First-principles data

HfMnGe2 in Pbam by DFT-r2SCAN -> shear modulus 82 GPa, Young's modulus 198 GPa
Al₁₁BiO₂₄Se₂Sr₈(121) slab in P4̄, tetragonal by DFT-r2SCAN -> surface energy 1.07 J/m2
Ta₇V₆ in R3̄m, rhombohedral by DFT-r2SCAN -> surface energy of the lowest termination of the easiest face 2.44 J/m², work function of the lowest termination of the easiest face 4.08 eV
Al₄Fe₃Mn₂(112̄0) slab in P3̄m1, trigonal by DFT-r2SCAN -> surface energy 1.77 J/m2
Co₁₆PSi₁₅ in Fm3̄m, cubic by DFT-r2SCAN -> net moment 0.46 μB/atom
CsSe₃Te in P2₁/c, monoclinic, neutral vacant selenium site by r2SCAN+rVV10 -> change of the net moment by a vacancy 0.00 μB
CSc₂ in R3̄m, rhombohedral by DFT-r2SCAN -> volume 17.7 Å³/atom
CuGe₂Ta(001) slab in P4/nmm, tetragonal, sites: 1 by RPA, on RPBE's structures -> adsorption energy of H in the RPA -0.31 eV, adsorption energy of Cl in the RPA -1.30 eV, adsorption energy of H less that of Cl in the RPA 0.99 eV
GaLu₁₅O₁₆Se₈(120) slab in Cm, monoclinic by DFT-r2SCAN -> surface energy 0.72 J/m2
O3-CrKS₂ by DFT-HSE06 -> calculated least direct gap 2.90 eV
AlBaMg₁₁(001) slab in C2/m, monoclinic by DFT-r2SCAN -> surface energy 0.75 J/m2
Fe4RhGa2 in R-3m by DFT-r2SCAN -> shear modulus 72 GPa, Young's modulus 188 GPa
Al₂CS in I4̄2d, tetragonal, beryllium substitutional on aluminum by the study of a defect (r2SCAN, along one configuration coordinate) -> defect's Huang-Rhys factor 8.3, room-temperature width of the acceptor's emission band 0.46 eV
CaInY(112̄4) slab in P6₃/mmc, hexagonal by DFT-r2SCAN -> work function 3.29 eV
As₄Tb₅Te in Immm, orthorhombic by DFT-r2SCAN -> shear modulus 54 GPa, Young's modulus 133 GPa
Ca₂O₄Zr(010) slab in Pbam, orthorhombic by the study of adsorption in HSE06 (starting from r2SCAN's structures) -> adsorption energy of F by HSE06 0.828 eV
Ir₂O₆Th(21̄1̄1) slab in P3̄1m, trigonal by DFT-r2SCAN -> surface energy 1.32 J/m2
Rb₂Mn₂C₁₂O₁₂·2H₂O in P2₁/c, monoclinic by DFT-r2SCAN -> volume 11.4 Å³/atom
K₄O₁₂Zr₅(112̄2) slab in P3̄m1, trigonal by DFT-r2SCAN -> surface energy 1.01 J/m2
Mg2Ir5B2As in P4/mbm by DFT-r2SCAN -> net moment 0.00 μB/atom
Fe₃SiZr₂(112̄0) slab in P6₃/mmc, hexagonal by DFT-r2SCAN -> work function 4.05 eV
NbO₅Sb in C2/c, monoclinic by DFT-r2SCAN -> volume 12.2 Å³/atom
Cd₅S₄Se in R3m, rhombohedral by HSE06 with spin-orbit coupling -> share of Rashba's pattern in the conduction edge's spins in HSE06 0.00 %, valley splitting of the valence edge in HSE06 0.000 meV, excess of the least direct gap over the band gap with spin-orbit coupling in HSE06 0.00 eV
MgAs2 in I4122, Cr on As's site by r2SCAN, against HSE06's band edges -> defect's donor level, below the conduction-band bottom 0.84 eV, defect's acceptor level, above the valence-band top 1.25 eV, defect's deepest level, from the nearer band edge 0.65 eV, peak of the defect's emission 0.28 eV, defect's classical barrier to capture 0.03 eV
AlHf₂Si in Amm2, orthorhombic by RPBE (remark: −1.35 eV on another face) -> adsorption energy of CO by RPBE -1.611 eV
BaLaO(102) slab in P4/nmm, tetragonal by DFT-r2SCAN -> work function 2.44 eV
GeSb2O6 in Pnma, no spin by DFT-r2SCAN -> energy of formation -1.38 eV/atom
AgHg₂InSe₄ in Cm, monoclinic by DFT-HSE06 -> calculated band gap 0.23 eV
InSbSe in Pnma, orthorhombic by DFT-r2SCAN -> shear modulus 16 GPa, Young's modulus 39 GPa
GaLa₃O₆ in Cmc2₁, orthorhombic by py-sc-fermi, on r2SCAN's energies with HSE06's band edges -> Fermi level at 700 K, above the valence-band top 1.36 eV, log10 of the free holes per cm³ at 700 K 11.5
AsPrTe in Pnma, orthorhombic by the study of doping limits (r2SCAN, against HSE06's band edges) -> n-type doping limit below the conduction-band bottom -0.689 eV, p-type doping limit above the valence-band top -0.43 eV
SrMg8Zn4 in I4/mmm by DFT-r2SCAN -> volume 20.8 Å³/atom